OsCl4F2 in P-1 by r2SCAN+rVV10 -> electrons per atom (filled shells, Os 5d) 5.4, band centre from the Fermi level (filled shells, Os 5d) -4.58 eV, electrons per atom (filled shells, Cl 3p) 5.2, band centre from the Fermi level (filled shells, Cl 3p) -2.46 eV, electrons per atom (filled shells, F 2p) 5.4, band centre from the Fermi level (filled shells, F 2p) -4.29 eV
Mg2CrSbO6 in P2_1/m by r2SCAN+U -> electrons per atom (filled shells, Cr 3d) 4.1, band centre from the valence band top (filled shells, Cr 3d) -2.27 eV, electrons per atom (filled shells, Sb 5s) 0.7, band centre from the valence band top (filled shells, Sb 5s) -9.36 eV, electrons per atom (filled shells, Sb 5p) 1.1, band centre from the valence band top (filled shells, Sb 5p) -6.12 eV
bismuth cobalt titanium oxide (Bi2CoTiO6) in Pm by r2SCAN+U -> electrons per atom (filled shells, Bi 6s) 1.7, band centre from the valence band top (filled shells, Bi 6s) -9.07 eV, electrons per atom (filled shells, Bi 6p) 1.4, band centre from the valence band top (filled shells, Bi 6p) -4.27 eV, electrons per atom (filled shells, Co 3d) 7.2, band centre from the valence band top (filled shells, Co 3d) -2.74 eV
LaNi4Rh in Cmmm by DFT (r2SCAN) -> electrons per atom (filled shells, Rh 4d) 8.4, band centre from the Fermi level (filled shells, Rh 4d) -2.38 eV
SrIrCu intermetallic in Imma by DFT (r2SCAN) -> electrons per atom (filled shells, Ir 5d) 8.4, band centre from the Fermi level (filled shells, Ir 5d) -2.53 eV, electrons per atom (filled shells, Cu 3d) 9.8, band centre from the Fermi level (filled shells, Cu 3d) -3.11 eV
lithium mercury indium fluoride (LiHgInF6) in P4_2nm by DFT (r2SCAN) -> electrons per atom (filled shells, F 2p) 5.7, band centre from the valence band top (filled shells, F 2p) -2.34 eV
La2Rh3Sn5 intermetallic in Cmc2_1 by DFT (r2SCAN) -> electrons per atom (filled shells, Sn 5s) 1.4, band centre from the Fermi level (filled shells, Sn 5s) -7.50 eV, electrons per atom (filled shells, Sn 5p) 2.5, band centre from the Fermi level (filled shells, Sn 5p) -2.94 eV
MgRuPtGa intermetallic in Pmmm by DFT (r2SCAN) -> electrons per atom (filled shells, Ga 4p) 2.4, band centre from the Fermi level (filled shells, Ga 4p) -3.67 eV